Simulation summary

crystal, symmetry, case, functional, result
Ge4TeSe3, "Pmn2_1, No. 31", -, r2SCAN+rVV10 with independent particles and HSE06's gap, difference in optical absorption threshold between polarizations 0.06 eV; ion-clamped dielectric constant within the independent-particle approximation (IPA) 28.35; photovoltaic efficiency limit for an absorber thickness of 500 nm 27.1 %; optical absorption coefficient α at 589 nm 97.09 per μm
LiCu2Ga4, P4/mmm, -, r2SCAN, magnetic moment 0.00 Bohr magnetons per atom
Zr2RhAl3, "R-3m, No. 166", -, r2SCAN, largest atomic magnetic moment 0.41 Bohr magnetons; magnetisation μ0M 0.16 T; absolute spin polarisation at the Fermi level 19 %; FM stabilisation energy against the most favourable competing order 4 meV per magnetic atom
Cu2SiSe3, "Cc, No. 9", -, Boltzmann equation in r2SCAN+rVV10, "highest-to-lowest directional ratio of lattice thermal conductivity κl at 300 K obtained by solving the BTE with r2SCAN force constants 1.10; κ_lat along the lowest-conductivity axis (T = 300 K, BTE, r²SCAN) 3.80 W/(m K); r2SCAN BTE mode-averaged phonon linewidth normalized by frequency at 300 K 3.28 %; average lattice thermal conductivity at 300 K from the Boltzmann transport equation with r2SCAN 3.99 W/(m K)"
Mg3Ga3Al, "Imm2, No. 44", (100)-oriented surface, r2SCAN, E_surf 0.70 J/m^2
FeTi3S6, "P-31c, No. 163", -, r2SCAN, density ρ 3.61 g/cm³; energy relative to the most stable decomposition products 52 meV per atom; energy of cohesion 4.99 eV/atom; density of states at the Fermi level 0.12 per eV per atom
cobalt phosphoselenide, "Pbca, No. 61", -, HSE06, calculated minimum direct band gap 1.78 eV
Ti3NbN4, "Pm-3m, No. 221", -, r2SCAN+DMFT at 600 K with no U on the anions, "optical spectral weight ratio SW_DMFT/SW_band (0.5 eV cutoff) 90 %; T_vis of a 10 nm metal film from DMFT 61 %; solar-weighted absorptance of a smooth, flat surface from dynamical mean-field theory 20.3 %; α_DMFT(λ = 5000 nm) 78.0 per μm; DMFT-calculated reflectivity R at λ = 5000 nm 97 %; PM-phase bandgap Eg in the DMFT calculation of optical spectra 0.0 eV"